At the r²SCAN+SOC level, Cu₂InMg₃ (space group P4/mmm, no. 123) (at the lattice parameters of Mg₃Au₂In) shows a DOS near EF (about ±0.2 eV) of 0.299 states/eV per atom.
At the TASK level, BiBr₆CsSr (space group P312, no. 149) (-1.6% (112̄0) biaxial strain) shows a computed Eg^dir of 4.832 eV.
According to hybrid DFT (HSE06), BeO₄Zn₃ (space group I4̄2m, no. 121) has a computed Eg^dir of 3.364 eV.
According to PET-MAD-S 1.6 (machine-learned potential), HfNbCN (space group I41md) has an elastic stiffness constant C44 of 115.1 GPa, a Poisson's ratio (Voigt–Reuss–Hill average) of 0.229, a polycrystalline P-wave velocity of 6.371 km/s, an aggregate shear-wave velocity VS of 3.777 km/s and a θD from elastic constants of 550.8 K.
According to rVV10, BrI₅K₂Th (space group Cm, no. 8) has a reciprocal of the direction-averaged inverse hole effective mass of 1.027 mₑ and a maximum zone-centre vibrational frequency of the computational cell of 164.5 cm⁻¹.
At the r²SCAN+D4 level, InKSi (space group P6̄m2, no. 187) shows a formation energy of -0.08 eV atom⁻¹.
At the DFT (PBEsol) level, MgMn₂Se₂Te (space group Imm2, no. 44) (remark: not the ground state) shows a mean atomic volume of 27.0 Å3/atom.
At the optB86b-vdW level, NiPtW (space group I4mm, no. 107) shows a DOS near EF (about ±0.2 eV) of 0.900 states/eV per atom, a Fermi-surface average of vF of 3.647 10⁵ m/s, a directionally averaged bare plasma frequency of 5.692 eV, a basal-plane Drude plasma energy ħω_p of 6.198 eV, a c-axis unscreened plasma energy of 4.514 eV and a directionally averaged resistivity–mean free path product of 7.328 10⁻¹⁶ Ω m².
According to DFT (PBEsol), AlAs₆In₅ (space group P3m1, no. 156) (remark: without LO-TO splitting) has an ω_max(Γ) of 344 cm⁻¹.
According to evGW@r²SCAN, LiLaSe2 (space group P-3m1) has a computed Eg^dir of 3.619 eV.
According to PET-OMAD-S+D3(BJ) (machine-learned potential), LaSe₄Y (space group C2/m, no. 12) has a formation energy of -1.54 eV atom⁻¹.
According to DFT (r2SCAN), Mg3Cd4S5Se2 (space group R3m) has a ρ of 3.953 g/cm³, a nearest-neighbor distance averaged over all atoms of 2.512 Å, a cell length a of 4.154 Å, a lattice parameter c of 70.89 Å and a mean bond length between the Cd site and its 4 nearest neighbours of 2.553 Å.
At the rMS-RPBEl level, Pb₅S₅SnTe (space group P3m1, no. 156) (-3% (112̄0) biaxial strain) shows a DOS near EF (about ±0.4 eV) of 0.068 states/eV per atom.
At the DFT (LDA) level, K₃NaSe₄Zn₂ (space group Cm, no. 8) shows a reciprocal of the direction-averaged inverse hole effective mass of 0.715 mₑ.
According to MS2, CuPt-ordered Ga₀.₅Al₀.₅As (space group R3m, no. 160) (under 2 GPa pressure) has a computed VBM–CBM gap of 1.43 eV.
At the HISS level, Au₃N (space group Pm3̄m, no. 221) shows a computed VBM–CBM gap of 1.53 eV.
According to MACE-MPA-0 (machine-learned potential), Ba₂La₂O₂S₃ (space group C2/m, no. 12) has a bulk modulus B0 of 32 GPa.
At the DFT (PBEsol) level, CdSc2SeTe3 (space group P1) shows a lowest q = 0 optical phonon frequency ν_opt (minus sign if imaginary) of 35.60 cm⁻¹, a mean high-frequency relative permittivity of 7.770 and a mean long-wavelength refractive index of 2.787.
According to DFT (r2SCAN), ordered Cd₀.₇₅Hg₀.₂₅Te (space group R3m, no. 160) (under 1 GPa pressure) has a lowest q = 0 optical phonon frequency ν_opt (minus sign if imaginary) of 18.64 cm⁻¹.
At the DFT (PBEsol) level, Br₂FrK₂ORb (space group I4mm, no. 107) shows an elastic stiffness constant C33 of 23.60 GPa, an elastic stiffness constant C44 of 2.68 GPa, a Poisson's ratio (Voigt–Reuss–Hill average) of 0.306, a polycrystalline P-wave velocity of 2.446 km/s, an aggregate shear-wave velocity VS of 1.294 km/s and a θD from elastic constants of 132.5 K.
At the WC level, Cu₃Pd₃V₂ (space group C222, no. 21) (remark: not the ground state; doubtful: it includes the strain energy of another functional's geometry) shows a formation energy of -0.09 eV atom⁻¹.
According to DFT (r2SCAN), SrAuIn2Ge (space group I4mm) (+1% uniaxial strain along [110]) has a computed VBM–CBM gap of 0.00 eV.
At the DFT (r2SCAN) level, As₂SiZn (space group R3m, no. 160) (under 3 GPa pressure) shows a mean atomic volume of 20.9 Å3/atom.
At the LAK level, TaWMo2S8 (space group P3m1) (+0.5% biaxial strain in the (0001) plane) shows a DOS near EF (about ±0.4 eV) of 0.174 states/eV per atom.
According to hybrid DFT (HSE06), ordered In₀.₇₅Al₀.₂₅N (space group R3̄m, no. 166) has a computed Eg^dir of 1.914 eV.
According to DFT (r2SCAN), Zr2VCrGe2 (space group Immm) (remark: doubtful: the cell and its end members may not have kept one structure) has a ΔH_mix relative to ZrVGe (I4/mmm) and ZrCrGe (I4/mmm) of -89.65 meV/atom.
According to DFT (PBEsol), Al₂NbRu₄Ti (space group Pmm2, no. 25) has a mean atomic volume of 14.4 Å3/atom.
According to DFT (LDA), B2PAs (space group P-4m2) (at 12 GPa) has a mean atomic volume of 11.5 Å3/atom.
At the r²SCAN+D3(BJ)-ATM level, Ca₂In₂La₄OS (space group I4/mmm, no. 139) shows a mean atomic volume of 28.2 Å3/atom.
At the DFT (PBEsol) level, ordered Ge₀.₅Si₀.₅O₂ (space group Cmmm, no. 65) (under 4 GPa pressure) shows a computed VBM–CBM gap of 3.24 eV.
At the GW (G0W0@PBE) level, 2H-NbS₂ (+2.4% (0001) biaxial strain) shows a DOS near EF (about ±0.2 eV) of 0.961 states/eV per atom.
At the PBE0 level, As₂Ba₂In₂P₂Sr (space group Cm, no. 8) shows a computed VBM–CBM gap of 1.65 eV.